DFT results

crystal & space group & case & theory & remark & result \\
\hline
D019 AlNi$_3$ & - & neutral antisite Al on the Ni sublattice (Al$_{Ni}$), 24-atom cell & TM & - & average DOS within approximately ±0.4 eV of the Fermi level 0.849 states/eV per atom; max. atomic spin moment m$_s$ 0.000 Bohr magnetons \\
SnGaMg$_2$Sr$_2$ & Pmc2$_1$ & - & HSEsol & doubtful: it includes the strain energy of another functional's geometry & mixing energy relative to SrMgSn and SrMgGa in the Pnma structure 8.862 meV atom⁻¹ \\